First-principles data

[r²SCAN] Zr5CuIn4 (space group #123): energy of formation = -0.4 eV per atom